[r2SCAN molecular dynamics] initially clean Cu(110) with 16.7 N atoms added per nm², recoil ejection of N from the surface, N atom 0.05 Å below the topmost atom, with 4 N-Cu bonds to the surface, 6.146 eV recoil along the outward surface normal, 0.72 nm² cell, 0 K, single trajectory: kinetic energy of N along the surface normal at t = 6.02 fs = 5.16 eV, kinetic energy of N along the surface normal at t = 12.94 fs = 3.43 eV, kinetic energy of N along the surface normal at t = 20.2 fs = 1.98 eV, kinetic energy of N along the surface normal at t = 32.44 fs = 0.93 eV, kinetic energy of N along the surface normal at t = 48.85 fs = 0.49 eV, kinetic energy of N along the surface normal at t = 71.31 fs = 0.27 eV